Task: estimate the r2SCAN result for a Ga atom (bonded to 4 O; 3.28 Å from the defect) at an O vacancy with one H 3.6 Å away (charge -1; as H on metal; the missing O was bonded to 2 Ga and 1 Zn; the metals nearest to the vacant site are Ga at 1.5 Å, Ga at 1.6 Å, Zn at 2.1 Å, Ga at 3.2 Å and Ga at 3.2 Å) in amorphous GaZnO_x (Ga/Zn = 2/1) (remark: such values missed their lab check; a learned potential made the glass; metals trap two of the electrons; includes a lasting rearrangement of the glass).
Answer: ⁷¹Ga quadrupolar coupling constant C_Q -9.1 MHz and EFG asymmetry parameter η 0.89

Q: What does r2SCAN give for a Ga atom (bonded to 5 O; 2.62 Å from the defect) at an O vacancy (charge +2; the missing O was bonded to 3 Ga; nearest metals Ga at 1.8 Å, Ga at 1.9 Å, Ga at 2.6 Å, Ga at 3.2 Å and Ga at 3.3 Å) in amorphous GaZnO_x (Ga/Zn = 5/1) (remark: such values missed their lab check; a learned potential made the glass; includes a lasting rearrangement of the glass)?
A: The ⁷¹Ga quadrupolar coupling constant C_Q is -24.6 MHz and the EFG asymmetry parameter η is 0.22.